Computed values

compound  symmetry  system  measured  theory  remark  formation energy [eV per atom]
Zn₄CuCaBaGe₃  P4̄m2  2 + 2 superlattice  -  HSE06  -  -0.33
K6OSe2  P-3m1  -  -  r2SCAN  -  -1.25
In₂Rh  Fm3̄m  -  -  RPA@r²SCAN  -  -0.34
Pt6AlGa  Fm-3m  1 + 1 superlattice  -  r2SCAN  -  -0.59
TaNbS4  P3m1  4 + 4 superlattice  -  r²SCAN+D3(BJ)  -  -1.28
CsCl-type RuSi  Pm-3m  -  RuSi (phase not stated): formation enthalpy = -84.098 kJ/mol  PBEsol  -  -0.72
LiIr2Si  Fm-3m  -  -  r²SCAN+rVV10  -  -0.72
Sn₄AuNi  P4/mmm  -  -  optB88-vdW  doubtful: it includes the strain energy of another functional's geometry  0.01
CuAgRb₂Te₂  P6̄m2  -  -  r2SCAN  -  -0.71
PdNi2  P-3m1  -  -  AM05  doubtful: it includes the strain energy of another functional's geometry  0.08
TaMoCr2C2  Pm  -  -  PET-OMat-S (machine-learned potential)  -  -0.23
GaAlCo₂Ir₂FeHf  P4̄m2  1 + 1 superlattice  -  PBEsol  -  -0.49
CuSF  C2/m  -  -  rVV10  -  -0.84
Na₂GeO₃  Cmc2₁  -  -  LDA  -  -2.03
La2VWN4  Pmmm  3 + 3 superlattice  -  HSE06  -  -1.13
ordered Ba₀.₅Sr₀.₅Zn₂Bi₂  P4/mmm  1 + 1 superlattice  -  HSE06  doubtful: it includes the strain energy of another functional's geometry  -0.40
PbAg₂S₃  Cmc2₁  -  -  AM05  doubtful: it includes the strain energy of another functional's geometry  -0.03
Ni₂CoMn  P4/mmm  -  -  PBEsol  -  -0.02
Sc₂B  Fd3̄m  -  -  r2SCAN  -  -0.09
AlZnY₂  P4/mmm  -  -  HSE06  doubtful: it includes the strain energy of another functional's geometry  -0.47
RhAuS₂  P2/c  -  -  HSE06  -  -0.52
Ni₅Cu₅Mn₂  Pmm2  1 + 1 superlattice  -  r2SCAN  not the ground state  0.01
ordered ReSSe₀.₅Te₀.₅  P3m1  -  -  LAK  doubtful: it includes the strain energy of another functional's geometry  -0.08
ordered Hf₀.₂₅Ti₀.₂₅Zr₀.₅TaGe  P4mm  2 + 2 superlattice  -  PBEsol  -  -0.63